Ru(cymene)(chd)-dosed a-HfO2, 6.7 OH/nm², i.e. O-H* + Ru(cymene)(chd) → O-Ru(cymene)(chd·H)*, reaction Ru(cymene)(chd·H)* + H2 → RuH(cymene)* + chd·H2, at a gas pressure of 10 Pa, in a 1.19 nm² simulation cell
functional: transition-state theory on optB88-vdW//r2SCAN+rVV10
remark: not checked against measurements; a lower path may exist; an unconfirmed saddle; one patch of a glass that a learned potential made; with estimated vibrations
log10(r_net / s⁻¹) per site at 150 °C, competing reactions neglected: -11.8
log10(r_net / s⁻¹) per site at 250 °C, competing reactions neglected: -8.4
log10(r_net / s⁻¹) per site at 350 °C, competing reactions neglected: -6.5
log10(r_net / s⁻¹) per site at 450 °C, competing reactions neglected: -5.2

hydroxylated (-111) surface of monoclinic ZrO2, with 4.5 bridging OH groups per nm², reaction Zr(NMe2)4 → Zr(NMe2)3* + NMe2* (Zr(NMe2)4 = tetrakis(dimethylamido)zirconium) at a full inhibitor layer of aniline (bound by aniline + OH* → C6H6N* + H2O; 2.3 per nm²), less one molecule per cell,, at a gas pressure of 10 Pa, in a 1.33 nm² simulation cell
functional: transition-state theory on ωB97M-V//r2SCAN+rVV10
remark: not checked against measurements; other bonds change too; the product can fall back, so it assumes a further step that takes 1 s; with estimated vibrations
log10(r_net / s⁻¹) per site at 150 °C, competing reactions neglected: 2.7
log10(r_net / s⁻¹) per site at 250 °C, competing reactions neglected: 2.7
log10(r_net / s⁻¹) per site at 350 °C, competing reactions neglected: 0.3